DFT results

Mg₂Cd₃SiO₁₂P₂ in I4₁/acd; r²SCAN+rVV10; bulk modulus 150 GPa
Ac₂Si₂S₇ in P2₁/c; r²SCAN; bulk modulus 37 GPa